Within TASK, the H interstitial near the amorphous HfO$_2$/monolayer WSe$_2$ interface (amorphous HfO$_2$ layer, 5.6 Å away from interface 2, bonded to 1 oxygen when the charge is +1 and to 3 hafnium when it is -1) (remark: one site in one model; the same calculation in HSE06 missed its lab check) is found to have a transition level above valence band of monolayer WSe2 (+1/-1) of 1.49 eV.

Within HISS, a selenium vacancy with an added fluorine atom near the interface of amorphous Al$_2$O$_3$ on monolayer WSe$_2$ (located in the single layer of WSe$_2$, 1.6 Å off interface #1) (remark: one site in one model; includes a wider rearrangement of the stack; the same calculation in HSE06 missed its lab check) is found to have a transition level above valence band of monolayer WSe2 (+1/-1) of 0.32 eV and a transition level above valence band of monolayer WSe2 (-1/-2) of 1.33 eV.